Simulation summary

Within PBE+D3(BJ), S3 Se1 Sn1 Zr1 in P3m1, #156 ([1-100] axis strained uniaxially by -1.5%) is found to have a mean transverse strain of 0.351 %.
Within DFT (PBEsol), La1 Mg1 Tl1 in P-62m, #189 ([11-20] axis strained uniaxially by -0.8%) is found to have a mean transverse strain of 0.212 %.
TiSi3C4 in P3m1 (-4.5% uniaxial strain along [11-20]) was studied in DFT-LDA, where its mean transverse strain equals 0.887 %.
Within DFT (PBE), ordered HfSn0.5Si0.5O4 in I-4m2, #119 ([110] axis strained uniaxially by -2.4%) is found to have a mean transverse strain of 0.891 %.
Within DFT (PBE), IrPd2NiGe2 in P-4m2 (-0.8% uniaxial strain along [001]) is found to have a mean transverse strain of 0.324 %.
Mg2CdZn2O5 in R3m (+1% uniaxial strain along [11-20]) was studied in DFT (PBE), where its mean transverse strain equals -0.346 %.
Hf1 Pt1 S2 Se2 in P3m1, #156 ([1-100] axis strained uniaxially by +1%) was studied in r²SCAN+D3(BJ), where its mean transverse strain equals -0.267 %.
Within DFT (PBE), Ag2 Sc1 in I4/mmm, #139 ([110] axis strained uniaxially by +0.5%) is found to have a mean transverse strain of -0.091 %.
Within DFT (PBEsol), delafossite YCuO2 in R-3m (-0.5% uniaxial strain along [0001]) is found to have a mean transverse strain of 0.185 %.
Within DFT (PBE), monoclinic HfO2 ([100] axis strained uniaxially by -1.5%) is found to have a mean transverse strain of 0.386 %.
Within DFT (r2SCAN), Ge1 Si1 Sn1 in P3m1, #156 ([0001] axis strained uniaxially by -2.4%) is found to have a mean transverse strain of 0.485 %.
Within DFT (PBEsol), Cu1 Mn1 O2 in C2/m, #12 ([010] axis strained uniaxially by -0.75%) (remark: doubtful) is found to have a mean transverse strain of 0.132 %.
Within DFT (PBEsol), Al1 N3 Sc2 in P-3m1, #164 ([0001] axis strained uniaxially by -1.6%) is found to have a mean transverse strain of 0.291 %.
ordered Ge0.2Si0.8C in I-4m2, #119 ([110] axis strained uniaxially by -1.2%) was studied in DFT (PBEsol), where its mean transverse strain equals 0.323 %.
Al5 Mg2 in I4/mmm, #139 ([110] axis strained uniaxially by -1.2%) was studied in DFT (PBEsol), where its mean transverse strain equals 0.380 %.
Within DFT (PBE), quartz-type AlAsO4 ([0001] axis strained uniaxially by -1.6%) is found to have a mean transverse strain of 0.440 %.
Within DFT (PBEsol), Al1 O3 Y1 in R32, #155 ([1-100] axis strained uniaxially by +1.2%) is found to have a mean transverse strain of -0.413 %.
Within PBE+D3(BJ), beta-ReCl4 in P2/c, #13 ([001] axis strained uniaxially by +2%) is found to have a mean transverse strain of -0.373 %.
Au3 In2 in P-3m1, #164 ([11-20] axis strained uniaxially by -0.5%) was studied in DFT (PBE), where its mean transverse strain equals 0.255 %.
Fe1 Ge2 La1 Mn1 in I-4m2, #119 ([110] axis strained uniaxially by +1.5%) was studied in DFT (PBE) (remark: doubtful), where its mean transverse strain equals -0.300 %.
Within DFT (PBEsol), Al2 In1 O6 Sc1 in P-3m1, #164 ([11-20] axis strained uniaxially by -2%) is found to have a mean transverse strain of 0.640 %.
Ti12In2TlSn in P-6m2 (+2.25% uniaxial strain along [0001]) was studied in DFT (PBEsol), where its mean transverse strain equals -0.542 %.
Pr2O3 in P-3m1 (-1% uniaxial strain along [0001]) was studied in DFT (PBEsol), where its mean transverse strain equals 0.252 %.
Mn1 S1 in R-3m, #166 ([0001] axis strained uniaxially by +0.8%) was studied in DFT (PBE), where its mean transverse strain equals -0.238 %.
Within DFT (PBEsol), stannite-type CuZn2GaS4 ([001] axis strained uniaxially by +1.5%) is found to have a mean transverse strain of -0.561 %.
chalcopyrite CuInSe2 in I-42d, #122 ([110] axis strained uniaxially by +1.5%) was studied in DFT (PBE), where its mean transverse strain equals -0.469 %.
Within DFT (PBE), O2 Ti1 in P3_121, #152 ([0001] axis strained uniaxially by -0.75%) is found to have a mean transverse strain of 0.320 %.
Within DFT (PBE), O6 Pb2 Ta1 Ti1 in P4/mmm, #123 ([110] axis strained uniaxially by -0.8%) is found to have a mean transverse strain of 0.298 %.
Within DFT (PBEsol), ordered Mg0.5Cd0.5Te in P-4m2, #115 ([001] axis strained uniaxially by -1.2%) is found to have a mean transverse strain of 0.481 %.
Within DFT (PBEsol), Al1 In2 O6 Sc1 in R3, #146 ([0001] axis strained uniaxially by -1%) is found to have a mean transverse strain of 0.232 %.
Within DFT (r2SCAN), As5 Ga4 In2 Sb1 in P3m1, #156 ([11-20] axis strained uniaxially by -2%) is found to have a mean transverse strain of 0.472 %.
Within DFT (PBEsol), wurtzite InN in P63mc (+1.6% uniaxial strain along [0001]) is found to have a mean transverse strain of -0.426 %.